DFT results

Task: estimate the r2SCAN+rVV10 result for a freestanding sheet of β-H<sub>2</sub>NiO<sub>2</sub> (3 layers).
Answer: EA 0.89 eV

Q: What does revPBE give for the AlInPAs (11-20) surface [R3m] (6.2 Å film)?
A: The EA is 4.63 eV.

Q: What does HSE06 hybrid DFT give for a (010) film of CaMgSi (about 9 Å thick)?
A: The EA is 2.77 eV.

Task: estimate the DFT (PBE) result for the HfSiO<sub>4</sub> (110) surface [F-43m] (11.7 Å film).
Answer: EA 4.74 eV

Task: estimate the DFT (PBEsol) result for the (11-20) surface of HgZnSe2 [P3m1] (4.1 Å film).
Answer: EA 3.82 eV

Task: estimate the DFT (PBE) result for the Pb<sub>2</sub>CGe (11-20) surface [R3m] (4.1 Å film).
Answer: EA 3.93 eV

Q: What does DFT (PBE) give for the Ta<sub>2</sub>MgO<sub>6</sub> (001) surface [P4<sub>2</sub>/mnm] (13.8 Å film)?
A: The EA is 4.77 eV.

Q: What does DFT (PBE) give for a freestanding sheet of MoTe<sub>2</sub>?
A: The EA is 3.81 eV.